Simulation summary

[transition-state theory on optB88-vdW//r²SCAN+rVV10 (no better than guessing on published processes)] bare Ru(0001) versus amorphous Al2O3 with 7.2 OH per nm², initial uptake of tricarbonyl(trimethylenemethane)ruthenium after the inhibitor bis(dimethylamino)dimethylsilane (100 Pa; a full layer wherever it stays), precursor at 10 Pa (remark: r2SCAN+rVV10 missed its lab check on sticking probabilities; first steps on ideal surfaces, not a film's selectivity; one patch of a glass that a learned potential made; the limits are for a further step that takes 1 s or no time; the slab has a lower form; this approach missed its lab check on selectivity; uptake on Ru(0001) may be too high): lower bound on log10 of the ratio of uptake rates, Ru(0001) to Al₂O₃, at 150 °C = 3.5, upper bound on log10 of the uptake-rate ratio, Ru(0001) to Al₂O₃, at 150 °C = 9.6